- K2ZnCdSTe2 (Cm, #8): rev-vdW-DF2 (remark: doubtful: it includes the strain energy of another functional's geometry) energy of mixing from K2Cd2STe2 and K2Zn2STe2 in the C2/m structure 6.364 meV/atom